First-principles data

Co3Pd (P63/mmc)
functional: r2SCAN
enthalpy of formation: 0.0 eV atom⁻¹

strontium scandium iridium oxide (SrSc2IrO6) (R3)
functional: r2SCAN
enthalpy of formation: -2.8 eV atom⁻¹

GeSb4Se4 (P3m1)
functional: r2SCAN+D4
enthalpy of formation: -0.2 eV atom⁻¹

yttrium beryllium silicide (Y2BeSi2) (Pmm2)
functional: r2SCAN
enthalpy of formation: -0.8 eV atom⁻¹

indium tin antimonide (InSnSb) (P3m1)
functional: r2SCAN+rVV10
enthalpy of formation: 0.0 eV atom⁻¹

Cu18Zn2O15 (I-4)
functional: r2SCAN+rVV10
enthalpy of formation: -0.7 eV atom⁻¹

Mn-Ru-Al compound MnRu2Al3 (P-3m1)
functional: r2SCAN
enthalpy of formation: -0.7 eV atom⁻¹

CrRuSbO7 (P1)
functional: r2SCAN+U+rVV10
enthalpy of formation: -1.6 eV atom⁻¹

CuSi2O5 (C2/m)
functional: r2SCAN+U+rVV10
enthalpy of formation: -2.5 eV atom⁻¹

LiZn2CoMn2O8 (P212121)
functional: r2SCAN+U
enthalpy of formation: -1.8 eV atom⁻¹

hafnium tantalum carbide (Hf2TaC) (P-3m1)
functional: r2SCAN
enthalpy of formation: -0.4 eV atom⁻¹

indium phosphide (In3P2) (Pm)
functional: r2SCAN+rVV10
enthalpy of formation: -0.3 eV atom⁻¹